We ran r2SCAN+rVV10 on N-doped Pca2₁ ZrO₂ with N substituting on 3.12% of the anion sublattice and compensating O vacancies on 1.56% of O sites (stress-free Zr₃₂O₆₁N₂ cell, monodomain, 1 = long axis, 3 = polarization direction with fluorite as the nonpolar reference) (remark: not checked against measurements) and found that its piezoelectric modulus e33 is -1.26 C/m2, its piezoelectric modulus e31 is -1.32 C/m2, its piezoelectric modulus e32 is -1.66 C/m2, its piezoelectric modulus e15 is -0.18 C/m2 and its piezoelectric modulus e24 is 0.71 C/m2. We ran r2SCAN on r2SCAN+rVV10 geometries on the reaction Al-O + NH3 → Al-NH2 + H-O of one molecule with one Al-O bond in HfAl₂O₅ in non-crystalline form (3 typical bonds, averaged) (remark: barely checked against measurements; a learned potential made the glass; probably about 0.2 eV too low, to judge by coupled cluster on molecules; the search is unsure in glasses with a metal; at some sites the attacked bond doesn't fully break; at some sites a higher saddle may lie on the way) and found that its E(TS) − E(free molecule) − E(empty glass) is 3.00 eV. When Bi on Si's site next to interstitial Si in diamond cubic Si (space group Fd-3m) (charge 0, Cs symmetry) is calculated with HSE06 at r2SCAN's lattice (remark: further local modes may be missing), the d_min(Si–Si) at the defect (cell of 64 lattice sites, single k-point) is 2.269 Å. When the gas-phase dissociative electron attachment e⁻ + BH(NEt2) → B(NEt2) + H⁻ is calculated with B2GP-PLYP-D3(BJ)//ωB97X-D3(BJ) (remark: not checked against measurements), the thermodynamic threshold energy at 0 K is 2.49 eV. When CHCN(ads) → CH(ads) + CN(ads) on W(110) is calculated with rev-vdW-DF2 (remark: this method missed its lab check), the activation energy from the adsorbed reactant is 0.35 eV. When Br bound to the Cu vacancy in CuAl₂ (space group I4/mcm, #140) (Br adjacent to 6 Al and 2 Cu, one Al_Cu antisite formed by Al vacating its own site, E_f(vacancy) included, reference states: Br₂ gas for Br, the pure element for removed Cu) is calculated with PBEsol on rescaled r2SCAN geometries (remark: not checked against measurements), the E_sol (no ZPE) is 2.34 eV and the ZPE-corrected solution energy (ZPE from r2SCAN) is 2.36 eV. We ran B2GP-PLYP-D3(BJ)//ωB97X-D3(BJ) on the gas-phase ion-pair formation e⁻ + InMe2(OSiMe3) → InMe(OSiMe3)⁺ + CH3⁻ + e⁻ (remark: not checked against measurements) and found that its thermodynamic threshold energy at 0 K is 9.02 eV. When ZnEt2 adsorbed on bare InP(110) (adsorbed without dissociation, 0.68/nm²) is calculated with RPBE-D3//r2SCAN+rVV10 (remark: the same calculation in r2SCAN+rVV10 missed its lab check), the adsorption energy (negative if bound) is -0.80 eV. We ran ωB97M-V with measured sublimation enthalpies on the net deposition reaction MoCl₅ (g) + 5⁄6 (CH₃)₂NNH₂ (g) -> Mo (s) + 5⁄3 HCN (g) + 5 HCl (g) (remark: this method missed its lab check) and found that its 298 K reaction enthalpy is 0.71 eV. We ran r2SCAN+rVV10 on the reaction C4H12NOSi* + H2 → C4H13NOSi + H* at a full inhibitor layer of bis(dimethylamino)dimethylsilane (bound by SiMe2(NMe2)2 + H* → SiC4H12N* + C2H7N; 3.1 per nm²) on non-crystalline Ta₂O₅ with 4.7 surface OH groups per square nanometer (1.27 nm² surface unit cell) (remark: this method missed its lab check on layers' densities and losses; one patch of a glass that a learned potential made; the slab has a lower form) and found that its reaction energy to the adsorbed products, relative to the separated reactants is 1.33 eV, its ΔE_rxn (separated reactants → separated products) is 2.24 eV and its gaseous product desorption energy is 0.92 eV. When a Nb atom (bonded to 5 Cl, and to 3 Ru of the surface) of intact adsorbed NbCl5 on bare Ru(0001) surface (coverage 0.99 × 10¹⁴ cm⁻²) is calculated with PBEsol ΔSCF on r2SCAN+rVV10 geometries (remark: not checked against measurements; less sure for a transition metal in a compound), the Nb 3d5/2 BE shift from Nb with 5 bonded Cl neighbors in NbCl₅ vapor (WF of the adsorbate-free surface added) is -4.84 eV. When an O atom (bonded to 2 In and 2 Zn; 3.91 Å from the defect) at an O vacancy holding one H (charge -1; as H on metal; the missing O was bonded to 1 In and 3 Zn; nearest metals Zn at 1.5 Å, Zn at 1.7 Å, Zn at 1.8 Å, Zn at 2.6 Å and Zn at 2.9 Å) in amorphous In-Zn-O with In:Zn = 1:3 is calculated with r2SCAN meta-GGA (remark: such values missed their lab check; a learned potential made the glass; metals trap two of the electrons, and in HSE06 such forms are almost never as stable as charge +1; the sign means little, as η is near 1), the oxygen-17 quadrupolar coupling C_Q is -2.15 MHz and the quadrupole asymmetry parameter η is 0.96. We ran PBE0-D3(BJ) on the gas-phase reaction SiF3(OMe) → SiF3 + OMe and found that its Si-O bond distance to the departing ligand in the reactant complex is 1.596 Å, its total WMBO to the leaving ligand is 0.83, its reciprocal of the compliance constant of the bond that breaks is 564 N/m, its q_Bader(LG), reactant (LG = leaving group) is -0.79 e and its bond snapping energy (electronic, unrelaxed fragments) is 517 kJ/mol. When wurtzite Al0.75Sc0.25N with In on 12.5% of the cation sites (stress-free, one quasi-random Al30Sc12In6N48 cell) is calculated with r2SCAN+rVV10, the CN_eff(Al) is 4.0, the mean bond length around Al is 1.907 Å, the CN_eff(In) is 4.0, the mean bond length around In is 2.128 Å, the CN_eff(Sc) is 4.0 and the mean bond length around Sc is 2.082 Å. We ran r2SCAN+rVV10 on ZnEt2 adsorbed on TiN(111), with a full layer of O in the places of the next N, and H on one O in three (adsorbed without dissociation, 0.62/nm²) (remark: an idealized termination) and found that its Q_Bader(adsorbate), net is 0.02 e and its change in work function on adsorption (ΔΦ) is 0.34 eV. When Hᵢ migration in sinoite (Si₂N₂O) (path: the lowest for long-range travel along one line, charge +1) is calculated with DFT (PBEsol) (remark: a rival form or path lies close; not checked against measurements), the minimum eigenvalue of ΔPij = Pij(saddle) − ⟨Pij(ground state)⟩, averaged over orientations, P being the elastic dipole tensor (positive for expansion) is -1.0 eV, the intermediate principal value of the saddle-point elastic dipole tensor relative to the orientation-averaged ground state (positive = expansive) is 3.7 eV and the largest principal value of the saddle-point elastic dipole tensor relative to the orientationally averaged ground-state dipole tensor (positive for lattice expansion) is 7.0 eV. When wurtzite Al₀.₇₅Sc₀.₂₅N with substitutional Ca on 6.25% of cations, charge-compensated by N vacancies on 2.08% of the N sublattice (zero stress, one Al₃₃Sc₁₂Ca₃N₄₇ special quasirandom structure (SQS)) is calculated with DFT-LDA (remark: not checked against measurements), the a-axis length is 3.259 Å and the lattice constant c is 4.893 Å. When one H2 molecule in ZrO₂ in non-crystalline form (at rest in the deepest energy well of a single cell, centered 2.37 Å from the closest atom of the undisturbed matrix, with a closest contact of 2.31 Å between H and O) is calculated with r2SCAN+rVV10 (remark: a learned potential made the glass; for the intact gas, which may also react with the glass), the rigid-host harmonic ω_max of the guest is 4220 cm^-1, the 2nd highest harmonic vibrational wavenumber of the guest in the rigid glass is 770 cm^-1, the harmonic vibrational frequency of the guest's 3rd highest mode with the glass atoms frozen is 640 cm^-1, the ω_harm of the guest (4th highest mode, fixed host) is 560 cm^-1, the ω_harm of the guest (5th highest mode, fixed host) is 470 cm^-1 and the ω_harm of the guest (6th highest mode, fixed host) is 340 cm^-1. When the first intermediate in the aqueous cleavage of the Si-O bond of Si(OH)2F-OSiH3 (a cluster model of SiO2) by water (helped by F⁻) (3 further explicit waters, etchant at 1 mol/L, associative path; at this point: adduct) is calculated with ωB97M-V/SMD//B3LYP-D4, the Wiberg bond index of the Si–O bond to the leaving group is 0.66, the IAO net charge q(Si) of the central atom is 1.91 e and the IAO partial charge of the leaving oxygen atom is -1.03 e. When a surface O atom (bonded to 4 Y; 1.6 Å below the surface's top heavy atom; one of 12 alike) of bare bixbyite Y2O3(111) is calculated with r2SCAN+rVV10, the shortest O–Y bond length is 2.24 Å and the largest bond length d(O–Y) is 2.40 Å. We ran DFT (PBEsol) on a vacant palladium site in Pd₂Al₃ (space group P3̄m1, #164) (remark: the same calculation in r2SCAN missed its lab check on diffusion in compounds; a lower path may exist) and found that its migration energy Em (∥ c) is 2.38 eV and its c-axis diffusion activation energy Q, E_f + Em, stoichiometric composition at 300 °C is 3.35 eV. We ran rev-vdW-DF2 on the reaction Ta(N(CH3)2)(NH)* → Ta(N(CH3)2)* + NH* on N-terminated ε-TaN(10-11) (remark: this method puts whole depositions too far uphill) and found that its reaction energy relative to isolated adsorbed species, without coadsorbate interactions is 0.30 eV. When the reaction OH(surface) + 1/2 Cl2(g) → Cl(surface) + 1/2 O2(g) + 1/2 H2(g) on Cl-substituted, OH-terminated amorphous SiO₂ (rearranged, 1.4 OH nm⁻² replaced) (surface unit cell of 1.45 nm²) is calculated with rev-vdW-DF2//r2SCAN+rVV10 (remark: not checked against measurements; one patch of a glass that a learned potential made), the average reaction energy from zero to this coverage is 1.74 eV. When the gas-phase reaction MoOF4 + cyclo[OSiH2OSiH2OSiH2OSiH2] → MoO(OSiH2OSiH2OSiH2OSiH2F)F3 (second reactant: a molecular model of a siloxane ring of four Si; surface modeled: silica) is calculated with ωB97X-D3(BJ) (remark: the new group bends back onto the metal, which a surface may not allow), the ΔS_rxn at 298 K and 1 bar is -181.4 J/(mol K) and the change in zero-point energy on reaction is 6.1 kJ/mol. We ran ωB97M-V without VV10//ωB97X-D3(BJ) on gaseous tBuI (name: tert-butyl iodide) (remark: not checked against measurements) and found that its electronic contribution to the mean static polarizability is 13.0 Å^3. When the gas-phase reaction Ir(C5Me5)(C2H4)2 + H2 → IrH(C2H4)2 + C5Me5H is calculated with PBE0-D3(BJ) (remark: not checked against measurements), the ΔH(298 K) of reaction is 202.9 kJ/mol and the entropy of reaction at 298 K and 1 bar is 84 J/(mol K). We ran optB88-vdW//rev-vdW-DF2 on HCO* dissociation to CO* + H* over the hexagonal MoSi₂(101̄1) surface with Si termination (remark: not checked against measurements) and found that its reaction energy relative to isolated adsorbed species, without coadsorbate interactions is -0.01 eV. When a bismuth-for-germanium substitution in zinc-blende GeSi (ordered cell, defect charge +1, defect density 1e20 cm⁻³, scattering by free carriers not included) is calculated with HSE06 (partly with r2SCAN force constants) + T-matrix and Boltzmann transport (remark: the same calculation in r2SCAN missed its lab check on dopants that give free carriers; the real, disordered material conducts heat much less well), the lattice contribution to the thermal conductivity at 200 K is 60.2 W/(m·K), the lattice contribution to the thermal conductivity at 400 K is 37.1 W/(m·K) and the lattice contribution to the thermal conductivity at 600 K is 28.4 W/(m·K). When the aqueous oxidation of the Si-Si bond of Si(OH)3-SiH3 (a cluster model of silicon) by H2O2 (4 further explicit waters, etchant at 1 mol/L, multistep oxidation) is calculated with LC-ωPBE-D3(BJ)/SMD//B3LYP-D4 (remark: this method missed its lab check; in ωB97M-V/SMD it lies below a neighboring minimum, so is no barrier from that side), the G(TS1) − G(separated reactants) for Si–O bond formation with H transfer at 25 °C is 71.0 kJ/mol. When a single iridium adatom on iridium (111) with cobalt on a quarter of the top-layer lattice sites is calculated with r2SCAN+rVV10 (remark: this method missed its lab check on metal adatoms; the program warned about an electronic state; the added element's arrangement is assumed), the adatom binding energy relative to the free atom (negative = bound) is -5.755 eV. We ran scalar-relativistic r2SCAN on an isolated pair of neutral Zn and Kr atoms (lowest electronic state found, classical scattering by the repulsive part of the potential, by centre-of-mass energy) (remark: not checked against measurements) and found that its diffusion cross-section Q⁽¹⁾ at E = 100 eV is 3.97 Å², its diffusion cross-section Q⁽¹⁾ at E = 300 eV is 2.43 Å², its diffusion cross-section Q⁽¹⁾ at E = 1000 eV is 1.37 Å² and its diffusion cross-section Q⁽¹⁾ at E = 3000 eV is 0.708 Å². We ran r2SCAN meta-GGA on a neutral vacant tantalum site in Ta₂C (space group P3̄m1, #164) (chemical-potential range limited by precipitation of the pure elements or by vacancies forming spontaneously, without other compounds as competing phases) (remark: not checked against measurements) and found that its defect formation energy (Ta-rich) is 5.46 eV and its defect formation energy (C-rich) is 4.36 eV.